According to SevenNet-0 (machine-learned potential), MgCdB4 (Pmmm) has a ΔH<sub>mix</sub> relative to MgB<sub>2</sub> (P6/mmm) and CdB<sub>2</sub> (P6/mmm) of -6.947 meV per atom.